Within r2SCAN+U, Ti3MgO4 in P-1, triclinic is found to have an energy of formation of -2.70 eV/atom.
Within r2SCAN+rVV10, Cs2Pb2O3 in I213 is found to have an energy of formation of -1.43 eV/atom.
Within r²SCAN, ZnMn4 in I4/m, tetragonal is found to have an energy of formation of -0.05 eV/atom.
Within r²SCAN, WZn3PrN5 in P1, triclinic is found to have an energy of formation of -0.58 eV/atom.
In2SbSe5 in Pm, monoclinic was studied in r2SCAN+rVV10, where its energy of formation equals -0.48 eV/atom.
Within r²SCAN, InPt3Y in P-31c, trigonal is found to have an energy of formation of -0.81 eV/atom.
Co2PtCu2 in Cmmm was studied in r²SCAN, where its energy of formation equals -0.06 eV/atom.
Experiment gives TiO (C2/m) a formation enthalpy of -542.7 kJ/mol, or -2.812 eV/atom (monoclinic, 298 K). Within r²SCAN, monoclinic titanium(II) oxide is found to have an energy of formation of -2.75 eV/atom.